Computed values

With HSE06, we obtain for Li3TiV3O8 in C2/m a sizes of the largest moments within atomic spheres (V) of 1.51 μB.

Calculations on HoMn$_2$O$_5$ in Pbam, #55 with r2SCAN+U (remark: 4f levels left out) yield an energy above hull of 0.0 meV/atom, a density of 6.80 g/cm³ and a net moment without 4f moments of 0.00 μB per formula unit. In experiments on HoMn2O5 (Pbam), the density is 6.69 g/cm³ (X-ray).

Calculations on Y$_6$GaBi$_2$ in P-62m, #189 with r2SCAN+rVV10 yield a states at the Fermi level per eV per atom of its element (Y 4d) of 0.87, a states at the Fermi level per eV per atom of its element (Ga 4s) of 0.037, a states at the Fermi level per eV per atom of its element (Ga 4p) of 0.20, a states at the Fermi level per eV per atom of its element (Bi 6s) of 0.008 and a states at the Fermi level per eV per atom of its element (Bi 6p) of 0.075.

With r2SCAN+U, we obtain for triclinic Sr₂CoWO₆ in P1̄, triclinic a bulk modulus of 150 GPa.

Calculations on Ba$_2$YCu$_2$F$_{11}$ in P3$_2$, #145 with r2SCAN yield a formation energy of -3.35 eV per atom.

Calculations on Sc6Ga2Al in P-62m with r2SCAN yield a colour CIELAB (L*) of 77, a colour CIELAB (a*) of 2, a colour CIELAB (b*) of 7 and a colour CIELAB (C*) of 7.

With r2SCAN, we obtain for C$_{15}$H$_{10}$F$_2$N$_2$O$_5$ in Pc, #7 a r2SCAN gap without the coupling of 2.19 eV.

With r2SCAN, we obtain for La$_5$AgSn$_3$ in P6$_3$/mcm, #193 a volume of 31.9 Å³ per atom.